DFT results

Task: estimate the PBEsol on HSE06 geometries result for a nearest-neighbor B_Si–B_Si pair in 4H-SiC (P6_3mc) (4H polytype, charge -1, spin 1/2, on the hexagonal site of Si and the hexagonal site of Si, about C1 symmetry, nucleus: C with 1 B at 1.79 Å and 3 Si at 1.88 to 1.89 Å, 2.72 Å from the atom with the most spin).
Answer: isotropic ¹³C hyperfine coupling a 36.7 MHz, axial ¹³C hyperfine coupling b (A∥ = a + 2b) 8.61 MHz and net spin on the atom (in its Voronoi cell) 0.084 electrons